compound	symmetry	system	method	result
ZrHfGe₂O₈	I4̄m2, #119	(100) plane strained biaxially by -1.5%	r²SCAN	total energy per atom referenced to zero strain 8.518 meV atom⁻¹; ⟨σ∥⟩ (tension positive) -7.993 GPa
Mg₄Na₂Cs₂SbAs₃	I4mm, #107	(001) plane strained biaxially by -2.4%	PET-OMAD-S (machine-learned potential)	total energy per atom referenced to zero strain 6.244 meV atom⁻¹; ⟨σ∥⟩ (tension positive) -1.455 GPa
Al₃P₂As	I4̄m2, #119	(001) plane strained biaxially by +1.5%	GFN1-xTB (tight binding)	total energy per atom referenced to zero strain 2.758 meV atom⁻¹; ⟨σ∥⟩ (tension positive) 1.338 GPa
chalcopyrite CuGaTe2	I-42d	+3% uniaxial strain along [110], other dimensions held	r²SCAN	total energy per atom referenced to zero strain 7.141 meV atom⁻¹; applied uniaxial stress (σ > 0 for tension) 2.713 GPa
Al₄AgMg	C2/m, #12	(001) plane strained biaxially by +0.8%	PET-OMat-S (machine-learned potential)	total energy per atom referenced to zero strain 0.488 meV atom⁻¹; ⟨σ∥⟩ (tension positive) 0.571 GPa
GaPtZrLi	F4̄3m, #216	(001) plane strained biaxially by +4.5%	r²SCAN	total energy per atom referenced to zero strain 33.08 meV atom⁻¹; ⟨σ∥⟩ (tension positive) 7.431 GPa
HP-Bi2O3	P31c	+1.6% biaxial strain in the (0001) plane, other dimensions held	PET-OMat-S (machine-learned potential)	total energy per atom referenced to zero strain 2.056 meV atom⁻¹; ⟨σ∥⟩ (tension positive) 1.164 GPa
Zn₂CdMgS₄	I4̄2m, #121	-1.5% uniaxial deformation along [110]	rMS-RPBEl	total energy per atom referenced to zero strain 1.278 meV atom⁻¹; applied uniaxial stress (σ > 0 for tension) -1.160 GPa